DFT results

DFT (LDA) run on NiVP (P6̄2m), Ni-site Ag (Ag(Ni)), substituted fraction x = 1/9 (remark: doubtful: it includes the strain energy of another functional's geometry) finished: ΔE_sub = 3.03 eV
SOGGA run on TiZr₂Se₃Te₃ (P3m1), Se-site As (As(Se)) (site 3 of 3), substituted fraction x = 1/12 (remark: doubtful: it includes the strain energy of another functional's geometry) finished: ΔE_sub = 1.59 eV
AM05 run on RuLa₂NaO₆ (P2₁/c), Na-site Ca (Ca(Na)), substituted fraction x = 1/4 (remark: not the ground state; doubtful: it includes the strain energy of another functional's geometry) finished: ΔE_sub = -2.61 eV
SCAN+rVV10 run on In₇As₂Sb₅ (P1), In-site Ga (Ga(In)) (site 1 of 7), substituted fraction x = 1/14 (remark: doubtful: it includes the strain energy of another functional's geometry) finished: ΔE_sub = 0.04 eV
MACE-MPA-0 (machine-learned potential) run on CdAg₂SiS₂Se₂ (C2), Ag-site Zn (Zn(Ag)), substituted fraction x = 1/8 finished: ΔE_sub = -0.48 eV
DFT-r2SCAN run on β-iron disilicide, Fe-site Zr (Zr(Fe)) (site 2 of 2), substituted fraction x = 1/16 (remark: doubtful: two programs disagree under PBEsol) finished: ΔE_sub = 3.22 eV
PET-OMAD-S (machine-learned potential) run on LiNbO3-type ZnGeO3 (R3c), Cd substituting for Zn, 1 in 8 finished: ΔE_sub = 1.18 eV
DFT-r2SCAN run on YCoSn (Pnma), Pt substituting for Co, 1 in 8 finished: ΔE_sub = -3.38 eV
MS-PBEl run on HfTiSe4 (P2/m), Ta substituting for Ti, 1 in 4 (remark: doubtful: it includes the strain energy of another functional's geometry) finished: ΔE_sub = 1.41 eV
optB88-vdW run on ditantalum silicide (I4/mcm), Si-site Ir (Ir(Si)), substituted fraction x = 1/8 (remark: doubtful: it includes the strain energy of another functional's geometry) finished: ΔE_sub = 0.02 eV
r²SCAN+D3(BJ) run on BiInAg₄ (F4̄3m), In-site Al (Al(In)), substituted fraction x = 1/4 (remark: doubtful: it includes the strain energy of another functional's geometry) finished: ΔE_sub = 0.74 eV
DFT-PBEsol run on A15 IrCr₃, Ir-site W (W(Ir)), substituted fraction x = 1/8 finished: ΔE_sub = 0.81 eV
DFT-HSE06 run on ilmenite-type VCuO₃ (R3̄), vanadium-site Sr (Sr(V)), substituted fraction x = 1/8 (remark: doubtful: it includes the strain energy of another functional's geometry) finished: ΔE_sub = 1.14 eV
DFT (LDA) run on L10 IrNb, Ir-site Cd (Cd(Ir)), substituted fraction x = 1/16 (remark: doubtful: it includes the strain energy of another functional's geometry) finished: ΔE_sub = 1.52 eV
BEEF-vdW run on ScPt6Zn (P4/mmm), Ga substituting for Zn, 1 in 4 finished: ΔE_sub = -0.45 eV
DFT-r2SCAN run on BiSn₄In₁₀ (I4/m), In-site Si (Si(In)) (8-fold site), substituted fraction x = 1/20 (remark: doubtful) finished: ΔE_sub = 1.12 eV